DFT results

With LAK on r2SCAN geometries, we obtain for an O atom (bonded to 1 Ga and 2 Zn; 3.78 Å from the defect) at interstitial H (charge -1; as H on metal; nearest metals Zn at 1.7 Å, Zn at 1.9 Å, Zn at 2.1 Å, Ga at 2.7 Å and Zn at 2.7 Å) in reduced-density amorphous InGaZnO4 (ρ = 5.53 g cm⁻³) (remark: such values missed their lab check; a learned potential made the glass; usually not the lowest form at this charge; the sign means little, as η is near 1) a ¹⁷O NMR quadrupolar coupling parameter C_Q of -3.92 MHz.